Calculated properties

HSE06 on r²SCAN geometries run on low-density non-crystalline InGaZnO₄ (mass density 4.75 g/cm³), O atom (bonded to 1 In and 2 Ga; 3.19 Å from the defect) at interstitial H (charge -1; as H on metal; nearest metals Zn at 1.7 Å, In at 2.2 Å, In at 2.2 Å, Ga at 2.9 Å and In at 3.3 Å) (remark: such values missed their lab check; a learned potential made the glass; usually not the lowest form at this charge; includes a lasting rearrangement of the glass) finished: ¹⁷O quadrupolar coupling constant C_Q = 3.83 MHz